DFT results

- 3C-SiC [F-43m], Ga on Si's site, 3C polytype, charge 0, spin 1/2, about C3v symmetry, nucleus: C with 3 Si at 1.85 to 1.87 Å and 1 Ga at 1.98 Å, 3.29 Å from the atom with the most spin, mean of 3 alike: r2SCAN on HSE06 geometries (remark: in a test radical the isotropic part was over 25% off the all-electron value) ¹³C isotropic hyperfine parameter a_iso 5.44 MHz, axial component b of the carbon-13 hyperfine tensor (A∥ = a + 2b) 4.95 MHz
- C [Fd-3m], S on C's site next to interstitial H, charge 0, spin 1/2, about Cs symmetry, nucleus: C with 4 C at 1.54 to 1.57 Å, 2.8 Å from the atom with the most spin: PBEsol on HSE06 geometries ¹³C isotropic hyperfine parameter a_iso 21.2 MHz, axial component b of the carbon-13 hyperfine tensor (A∥ = a + 2b) 0.48 MHz, integrated spin magnetization in the atom's Voronoi volume 0.011 electrons
- ordered Hf0.5Zr0.5O2 [Pc, #7], C incorporated on the O sublattice next to F incorporated on the O sublattice (C_O–F_O), polar orthorhombic phase, Hf and Zr in alternate (001) planes, charge -2, spin 1/2, on the O site with 1 Hf and 2 Zr at a mean 2.11 Å and the O site with 2 Hf and 2 Zr at a mean 2.19 Å, about C1 symmetry, nucleus: C with 2 Zr at 2.09 to 2.15 Å and 2 Hf at 2.12 to 2.14 Å, part of the defect, 4.67 Å from the atom with the most spin: PBEsol on HSE06 geometries ¹³C isotropic hyperfine parameter a_iso -0.10 MHz, axial component b of the carbon-13 hyperfine tensor (A∥ = a + 2b) 0.11 MHz, integrated spin magnetization in the atom's Voronoi volume 0.000 electrons
- ferroelectric orthorhombic HfO2, C incorporated on the O sublattice next to N incorporated on the O sublattice (C_O–N_O), charge 0, spin 1/2, on the O site with 4 Hf at a mean 2.18 Å and the O site with 4 Hf at a mean 2.18 Å, about C1 symmetry, nucleus: C with 1 N at 1.45 Å and 4 Hf at 2.18 to 2.57 Å, part of the defect and with the most spin: HSE06 (remark: the electron may be partly the host's own) ¹³C isotropic hyperfine parameter a_iso 43.4 MHz, axial component b of the carbon-13 hyperfine tensor (A∥ = a + 2b) 51.4 MHz, integrated spin magnetization in the atom's Voronoi volume 0.547 electrons, s contribution to the site's PAW-sphere spin magnetisation 0.016 electrons, p contribution to the site's PAW-sphere spin magnetisation 0.277 electrons